Simulation summary

r2SCAN+rVV10 gives the reaction Ir* + HCOOH(g) → Ir(HCOO)(g) + 0.5 H2(g) at the added Ir atom (originally bonded to 3 Ir) on adatom-bearing Ir(111) (A = 1.59 nm² per surface cell) (remark: not checked against measurements; another spin state is close in energy) an overall reaction energy per atom removed of 4.69 eV. rev-vdW-DF2//r2SCAN+rVV10 predicts that the reaction Zr* + 4 F* + 2 SiBr4(g) → Zr vacancy + ZrF2Br2(g) + 2 SiFBr3(g) at a top Zr atom (originally bonded to already come out onto the surface, 6.4 Å from its site, and has 6 F) on surface-fluorinated monoclinic ZrO$_2$($\bar{1}$11) (F coverage: 18.0 atoms/nm²) (with surface reconstruction, 1.33 nm² surface cell) (remark: r2SCAN+rVV10 missed its lab check on which materials etch; the surface has many rebuilt forms, and lower ones may exist; the surface is metastable, as it has a lower form) has an overall reaction energy per atom removed of 1.50 eV. ωB97M-V//r2SCAN+rVV10 predicts that the reaction Mn* + 2 Cl* + 2 Hacac(g) → Mn vacancy + Mn(acac)2(g) + 2 HCl(g) at a top Mn atom (originally bonded to 5 Cl) on MnCl$_2$ surface with (10$\bar{1}$4) orientation (A = 1.58 nm² per surface cell) (remark: r2SCAN+rVV10 missed its lab check on which materials etch) has an overall reaction energy per atom removed of 2.79 eV. ωB97M-V//r2SCAN+rVV10 predicts that the reaction Hf* + 4 F* + HI(g) → Hf vacancy + HfF3I(g) + HF(g) at a top Hf atom (originally bonded to 6 F) on HfF$_4$ surface with (100) orientation (A = 1.52 nm² per surface cell) (remark: r2SCAN+rVV10 missed its lab check on which materials etch) has an overall reaction energy per atom removed of 4.00 eV. ωB97M-V//r2SCAN+rVV10 gives the etch reaction ScF3(s) + 3 HCOOH(g) → Sc(HCOO)3(g) + 3 HF(g) of bulk solid ScF$_3$ (Pm-3m) (remark: only r2SCAN+rVV10 has a lab check's verdict) an overall reaction energy per atom removed of 3.37 eV. RPBE//r2SCAN+rVV10 predicts that the reaction Al* + 3 F* + Sn(acac)2(g) → AlF2(acac)(g) + SnF(acac)(g) at the added Al atom (originally bonded to 5 F) on α-AlF3(01-12) with one added AlF3 unit (1.92 nm² cell) (remark: r2SCAN+rVV10 missed its lab check on which materials etch) has an overall reaction energy per atom removed of 0.36 eV. r2SCAN+rVV10 predicts that the reaction Co* + 2 Cl* + C2H6(g) → Co vacancy + CoCl(C2H5)(g) + HCl(g) at a top Co atom (originally bonded to 5 Cl) on CoCl$_2$ surface with (10$\bar{1}$4) orientation (A = 1.49 nm² per surface cell) (remark: this method missed its lab check on which materials etch; another spin state is close in energy) has an overall reaction energy per atom removed of 4.80 eV. ωB97M-V//r2SCAN+rVV10 predicts that the reaction Hf* + 4 F* + SiI4(g) → Hf vacancy + HfF3I(g) + SiFI3(g) at a top Hf atom (originally bonded to 5 F and 1 O) on amorphous HfO$_2$ surface with an F coverage of 6.7 nm⁻² (A = 1.19 nm² per surface cell) (remark: r2SCAN+rVV10 missed its lab check on which materials etch; one patch of a glass that a learned potential made; the surface is metastable, as it has a lower form) has an overall reaction energy per atom removed of 4.23 eV. rev-vdW-DF2//r2SCAN+rVV10 gives the reaction In* + 3 F* + Ga(NMe2)3(g) → In vacancy + InF2(NMe2)(g) + GaF(NMe2)2(g) at a top In atom (originally bonded to 3 O and 3 F) on fluorinated In$_2$O$_3$(111) surface of the bixbyite phase at a F coverage of 3.4 nm⁻² (A = 1.78 nm² per surface cell) (remark: r2SCAN+rVV10 missed its lab check on which materials etch) an overall reaction energy per atom removed of 5.15 eV. HSE06-D3(BJ)//r2SCAN+rVV10 predicts that the reaction Sn* + 4 F* + HCOOH(g) → Sn vacancy + SnF3(HCOO)(g) + HF(g) at a top Sn atom (originally bonded to 6 F) on SnF4(001) (1.65 nm² cell) (remark: r2SCAN+rVV10 missed its lab check on which materials etch) has an overall reaction energy per atom removed of 3.87 eV. rev-vdW-DF2//r2SCAN+rVV10 predicts that the reaction Mg* + 2 Cl* + 2 CH4(g) → Mg vacancy + Mg(CH3)2(g) + 2 HCl(g) at a top Mg atom (originally bonded to 5 Cl) on MgCl$_2$ surface with (10$\bar{1}$4) orientation (A = 1.56 nm² per surface cell) (remark: r2SCAN+rVV10 missed its lab check on which materials etch) has an overall reaction energy per atom removed of 7.46 eV. HSE06-D3(BJ)//r2SCAN+rVV10 predicts that the reaction Ga* + 3 F* + 2 PMe3(g) → Ga vacancy + GaF3(PMe3)2(g) at a top Ga atom (originally bonded to 3 F and 2 O) on fluorinated β-Ga$_2$O$_3$(010), θ(F) = 11.6 nm⁻² (A = 1.37 nm² per surface cell) (remark: not checked against measurements; the surface is metastable, as it has a lower form) has an overall reaction energy per atom removed of 1.85 eV. ωB97M-V//r2SCAN+rVV10 gives the etch reaction TiO2(s) + 4 HCOOH(g) → Ti(HCOO)4(g) + 2 H2O(g) of bulk solid TiO$_2$ (P42/mnm) (remark: only r2SCAN+rVV10 has a lab check's verdict) an overall reaction energy per atom removed of 0.99 eV. r2SCAN+rVV10 gives the etch reaction Ru(s) + 2 HCl(g) + 2 PMe3(g) → RuCl2(PMe3)2(g) + H2(g) of bulk ruthenium (P63/mmc) an overall reaction energy per atom removed of -1.53 eV. RPBE//r2SCAN+rVV10 gives the reaction Y* + 3 F* + Ga(NMe2)3(g) → Y vacancy + YF2(NMe2)(g) + GaF(NMe2)2(g) at a top Y atom (originally bonded to 8 F) on YF$_3$ surface with (010) orientation (A = 1.66 nm² per surface cell) (remark: r2SCAN+rVV10 missed its lab check on which materials etch) an overall reaction energy per atom removed of 4.00 eV. HSE06-D3(BJ)//r2SCAN+rVV10 gives the reaction La* + 3 F* + PMe3(g) → La vacancy + LaF3(PMe3)(g) at a top La atom (originally bonded to 9 F) on LaF$_3$ surface with (0001) orientation (A = 1.33 nm² per surface cell) (remark: not checked against measurements) an overall reaction energy per atom removed of 4.94 eV.